Calculated properties

We ran DFT (PBEsol) on HfO2, tetragonal, S.G. P42/nmc, C on 1.56% of anion sites, compensating O vacancies on 1.56% of O sites (Hf32CO62 periodic cell, no epitaxial constraint, relaxed lattice) (remark: not checked against measurements; the tetragonal cell is distorted, and is tetragonal only on average) and found that its theoretical band-gap energy (counting any defect levels) is 3.1 eV.
We ran HSE06 hybrid DFT on wurtzite ZnS with 8.33% Ca on the cation sublattice (fully relaxed, single Zn44Ca4S48 SQS) (remark: this method missed its lab check) and found that its theoretical band-gap energy (counting any defect levels) is 3.4 eV.
When wurtzite AlN with Ca on 16.7% of the cation sites and Si on 16.7% of the cation sites ((0001) film at -1% biaxial strain, one quasi-random Al32Ca8Si8N48 cell, lowest unconstrained path found for polarization reversal in 48 formula units) is calculated with HSE06 on r2SCAN+rVV10 geometries, the theoretical band-gap energy (at the transition state) is 3.6 eV.
When (Sb, Li) co-doped rutile TiO2 with 3 Sb and 1 Li on Ti sites in 16 formula units (most favorable arrangement found, C2 symmetry, no external stress) is calculated with DD-PBE0 on r2SCAN+rVV10 geometries (remark: not checked against measurements; the rutile cell can't hold a distortion that may lower it), the theoretical band-gap energy is 3.3 eV.
We ran DFT-LDA on an antiparallel bilayer of MoGe2N4 in AbBcBbA CbBaBbC stacking (stacking written from the bottom layer up, anion sites capitalized) (remark: not checked against measurements) and found that its theoretical band-gap energy is 0.9 eV.
When perovskite BaTiO3 with 1 Y for Ti and 1 interstitial H in 8 formula units (lowest arrangement found, stress-free, space group P1) is calculated with DD-PBE0 on r2SCAN+rVV10 geometries (remark: not checked against measurements), the theoretical band-gap energy is 4.2 eV.
We ran HSE06 on r2SCAN+rVV10 geometries on monoclinic (P21/c) HfO2 with Al on 12.5% of the cation sites and W on 6.25% of the cation sites (stress-free, one quasi-random Hf26Al4W2O64 cell) (remark: not checked against measurements) and found that its theoretical band-gap energy (counting any defect levels) is 3.9 eV.
We ran PBEsol with spin-orbit coupling on single-layer α-In2Se3-structured AlInSe3 with atomic planes Se/Al/Se/In/Se from the bottom up (relaxed from a polar start, tetrahedral metal below and octahedral metal above) (remark: not checked against measurements; another form is lower than the polar one) and found that its theoretical band-gap energy is 0.9 eV.